Within LAK ΔSCF on r2SCAN geometries, an O atom (of a hydroxyl; neighbours In at 2.13 Å (which has 5 O), In at 2.16 Å (6 O); H at 0.982 Å; 0.98 Å from the defect) at interstitial H (charge -1; as a hydroxyl; nearest metals Zn at 2.3 Å, In at 2.5 Å, In at 2.6 Å, In at 3.0 Å and Ga at 3.5 Å) in low-density amorphous InGaZnO4 (5.53 g/cm³) (remark: a learned potential made the glass; metals trap two of the electrons, and in HSE06 such forms are almost never as stable as charge +1; includes a lasting rearrangement of the glass; without the cell's charged background, about 0.2 eV higher per unit of positive charge) is found to have a core-level O 1s binding-energy shift (relative to its element's mean in the defect-free film) of 0.60 eV.
the reaction AlH(CH3)I* → Al(CH3)I* + H* on Al-terminated Al3Ti(110) was studied in optB88-vdW//rev-vdW-DF2 (remark: this method puts whole depositions too far uphill), where its reaction energy (each species adsorbed separately) equals 0.03 eV.
gaseous GaMe3(NCMe) (name: (acetonitrile)trimethylgallium) was studied in binary-encounter-Bethe (BEB) theory on Hartree-Fock orbitals with an ωB97M-V threshold (remark: not checked against measurements), where its peak total electron-impact ionization cross section equals 18.9 Å² and its electron energy at the peak of the ionization cross section equals 74 eV.
Within transition-state theory on optB88-vdW//r2SCAN+rVV10, the reaction Ge-H* + Ge2H6 → Ge-GeH3* + GeH4 on H-covered Si0.5Ge0.5(100)-(2×1) in which both atoms of every dimer carry one H each (1.22 nm² cell, gas at 10 Pa) (remark: r2SCAN+rVV10 missed its lab check on sticking probabilities; one random arrangement of the alloy; with estimated vibrations) is found to have a log10 of the net rate per site in s⁻¹, ignoring competing reactions (150 °C) of -18.1, a log10 of the net rate per site in s⁻¹, ignoring competing reactions (250 °C) of -14.5, a log10 of the net rate per site in s⁻¹, ignoring competing reactions (350 °C) of -12.1 and a log10 of the net rate per site in s⁻¹, ignoring competing reactions (450 °C) of -10.3.
Within HSE06 on r2SCAN geometries, Ge-doped GaAs (F-43m, 6.9×10²⁰ cm⁻³, 3.12% of As sites substituted) (periodic array of neutral dopants, at the undoped r2SCAN lattice, no spin-orbit coupling) (remark: this method missed its lab check) is found to have a calculated change in the band gap on doping (between the host-like band edges) of -0.071 eV.
Within RPBE//r2SCAN+rVV10, the reaction O-H* + (O)2Hf(NMe2)2* → (O)3Hf(NMe2)* + HNMe2 (later ligand exchange; following O-H* + Hf(NMe2)4 → O-Hf(NMe2)3* + HNMe2 and then O-H* + O-Hf(NMe2)3* → (O)2Hf(NMe2)2* + HNMe2; the grafted Hf is bonded to four O of the surface) on hydroxylated monoclinic HfO2(-111) surface with terminal and bridging OH densities of 2.3 and 2.3 nm⁻², respectively (1.31 nm² cell) (remark: not checked against measurements; the initial surface has a lower form) is found to have a reaction energy (to the separated products, at the best site found) of -0.41 eV.
Within LC-ωPBE-D3(BJ)/SMD//B3LYP-D4, the aqueous cleavage of the Si-N bond of Si(NHSiH3)(OH)2-NHSiH3 (a cluster model of silicon nitride) by F⁻ (3 further explicit waters, etchant at 1 mol/L, associative path) (remark: this method missed its lab check) is found to have a Gibbs energy of the reactant complex relative to the separated reactants (25 °C) of 26.2 kJ/mol, a Gibbs energy of the first transition state relative to the separated reactants (Si-F forms, 25 °C) of 55.5 kJ/mol, a Gibbs energy of the first intermediate relative to the separated reactants (adduct, 25 °C) of 41.0 kJ/mol, a Gibbs energy of the second intermediate relative to the separated reactants (adduct, 25 °C) of 65.6 kJ/mol, a Gibbs energy of the third transition state relative to the separated reactants (Si-N breaks and H transfer, 25 °C) of 70.8 kJ/mol and a Gibbs energy of the product complex relative to the separated reactants (25 °C) of 15.5 kJ/mol.
the aqueous cleavage of the Si-Si bond of SiF-Si at a corner of a ten-atom cage cut from silicon and capped with H, as on a (111) face (a cluster model of silicon) by F⁻ (3 further explicit waters, etchant at 1 mol/L, an alternative to the lowest path found, associative path) was studied in ωB97M-V/SMD//B3LYP-D4 (remark: this method missed its lab check), where its Gibbs energy barrier at 25 °C (largest rise from the reactants or any minimum reached first) equals 72.6 kJ/mol.
Within HSE06 on r2SCAN+rVV10 geometries, aluminum substituting for zinc at the 180-degree domain wall on (21-30) in wurtzite ZnO (an IDB* with a kink every 2½ cells, whose step moves those kinks, charge +1, one defect per 89 Å² of wall) (remark: not checked against measurements; uncorrected for its images' field, which can attract the wall) is found to have a barrier for the wall to step through the defect (easier direction) of 0.652 eV, a barrier for the wall to step through the defect (harder direction) of 0.654 eV, a highest overall climb for the wall to pass the defect (easier direction) of 0.652 eV and a highest overall climb for the wall to pass the defect (harder direction) of 0.721 eV.
Within HSE06-D3(BJ)//r2SCAN+rVV10, MoO2Br2 adsorbed on a full inhibitor layer of bis(dimethylamino)dimethylsilane (bound by SiMe2(NMe2)2 + H* → SiC4H12N* + C2H7N; 2.1 per nm²) on amorphous SiO2 with 4.1 OH per nm² (1.45 nm² cell) (remark: not checked against measurements; one patch of a glass that a learned potential made; the slab has a lower form) is found to have a molecular adsorption energy (negative if bound) of -0.81 eV.
the aqueous equilibrium [In(C2H4NO2)(H2O)4]²⁺ + C2H4NO2⁻ ⇌ [In(C2H4NO2)2(H2O)2]⁺ + 2 H2O (ligand, in any protonation state: glycinate) was studied in ωB97M-V/C-PCM//B3LYP-D4 with no outer waters (remark: the same calculation in ωB97M-V/SMD missed its lab check), where its log10 of the binding constant at 25 °C equals 24.0.
Within r2SCAN+rVV10, one H2 molecule in hydrogenated a-C containing 36 atom % H (C96H54 supercell) (at one cell's bottleneck, centred 1.69 Å from the nearest atom of the undisturbed glass, closest contact H to H 1.77 Å, at the transition state) (remark: the glass is a bond-switching model) is found to have a harmonic wavenumber of the guest with the glass held still (highest mode) of 4420 cm-1, a harmonic wavenumber of the guest with the glass held still (2nd highest mode) of 790 cm-1, a harmonic wavenumber of the guest with the glass held still (3rd highest mode) of 610 cm-1, a harmonic wavenumber of the guest with the glass held still (4th highest mode) of 460 cm-1 and a harmonic wavenumber of the guest with the glass held still (5th highest mode) of 390 cm-1.
Within RPBE on r2SCAN geometries, Mo diffusion by exchange with a vacancy in trigonal Nb2N [P-31m] (on Nb's site, paired with a vacancy of Nb) (remark: the same calculation in r2SCAN missed its lab check; a lower path may be missing) is found to have an activation energy of diffusion at a fixed vacancy concentration of 2.92 eV.
The ligand transfer Cl* + Zn(C2H5)2 → C2H5* + ZnCl(C2H5), which hands C2H5 to a top Cu atom (originally bonded to 4 Cl) on CuCl2 surface with (001) orientation (1.67 nm² cell) was studied in transition-state theory on r2SCAN+rVV10 (remark: this method missed its lab check on barriers; a barrierless path may exist; a higher saddle may lie on the way; a lower magnetic state may exist; a spin crossing wasn't calculated; its electronic state is in doubt; the products lie above the transition state), where its log10 of the rate constant of crossing the barrier in s⁻¹ (from the adsorbed state, 150 °C) equals 1.7, its log10 of the rate constant of crossing the barrier in s⁻¹ (from the adsorbed state, 250 °C) equals 3.8 and its log10 of the rate constant of crossing the barrier in s⁻¹ (from the adsorbed state, 350 °C) equals 5.2.
the gas-phase reaction Ti(NiPr2)(OMe)3 → TiH(OMe)3 + iPrN=CMe2 was studied in CCSD(T)//PBE0-D3(BJ) (remark: not checked against measurements), where its reaction enthalpy at 298 K equals 172.1 kJ/mol.
Within rev-vdW-DF2, an ordered monolayer of the thiol C11H24S (R-SH → RS* + ½ H2, R = undecyl) on unmodified ruthenium (0001) (4.54 molecules per nm², 2 per cell) (remark: this kind of calculation missed its lab check) is found to have a monolayer thickness (from the uncoated surface's top atom to the molecules', not counting H) of 13.2 Å.
An O atom (neighbours Zn at 1.98 Å (which has 5 O), Ga at 2.01 Å (5 O), In at 2.18 Å (5 O), In at 2.25 Å (5 O); 2.79 Å from the defect) at an O vacancy (charge +2; the missing O was bonded to 3 In; nearest metals In at 2.3 Å, In at 2.5 Å, In at 2.7 Å, Ga at 3.3 Å and Ga at 3.9 Å) in amorphous mixed oxide of indium, gallium and zinc in the atomic proportions 1:2:1 was studied in r2SCAN with half a core hole (remark: such values missed their lab check; a learned potential made the glass), where its shift of the onset of the O K-edge absorption (relative to the same atom without the defect) equals -1.22 eV and its shift of the centroid of the O K-edge absorption (relative to the same atom without the defect) equals -0.40 eV.
Ni_i in 4H-SiC [P63mc] (net spin 2 μB at charge +2 and 1 μB at charge +1, in a metastable form at charge +1) was studied in DD-r2SCAN, where its transition level above valence band (+2/+1) equals 0.77 eV and its transition level below conduction band (+2/+1) equals 2.73 eV.
Within harmonic transition-state theory on RPBE//rev-vdW-DF2, Al(acac)Cl* dissociation to AlCl* and acac* on Al/Rh-terminated RhAl(110) (acac: acetylacetonate) (remark: no saddle was found on the path) is found to have a log10 of the forward rate constant in s⁻¹ (200 °C) of 7.6, a log10 of the forward rate constant in s⁻¹ (300 °C) of 8.9, a log10 of the forward rate constant in s⁻¹ (400 °C) of 9.8 and a log10 of the backward rate constant in s⁻¹ (300 °C, per site at unit coverages) of 13.1.
the gas-phase dissociative electron attachment e⁻ + SnF3(OH) → SnF3⁻ + OH was studied in r2SCAN-D4//ωB97X-D3(BJ) (remark: not checked against measurements), where its thermochemical threshold energy at 0 K equals -0.51 eV.
cubic Ge [Fd-3m] (under a constant hydrostatic pressure of 8 GPa, in tension along [100], other stresses relaxed, stress and strain counted from the hydrostatic state) was studied in r²SCAN (remark: past the first instability in r2SCAN), where its transverse strain (along [010], at 22.5% tensile strain) equals -5.3 %, its transverse strain (along [010], at 23.5% tensile strain) equals -5.7 %, its transverse strain (along [010], at 25% tensile strain) equals -6.2 % and its transverse strain (along [010], at 27.5% tensile strain) equals -7.5 %.
The recoil ejection of Cl from the surface of Si(100)(2×1) with OH–Si–Si–H dimers all oriented the same way in the row, after Cl replaces 3.4 OH/nm² (kick along the outward normal to the Cl atom, which has 1 Cl-Si bond to the surface and is outermost, 1.18 nm² cell at 0 K) was studied in r²SCAN, where its length of its Cl-Si bond to the surface (before the kick) equals 2.07 Å and its Bader charge of the kicked Cl (before the kick) equals -0.75 e.
the Σ73 (830)[001] symmetric tilt grain boundary in fcc Al was studied in r²SCAN (remark: not checked against measurements), where its work of separation equals 1.66 J/m².
the gas-phase dissociation GeMe3(SMe) → GeMe3 + SMe was studied in PBE0-D3(BJ)//ωB97X-D3(BJ) (remark: not checked against measurements), where its bond dissociation energy at 0 K equals 3.32 eV.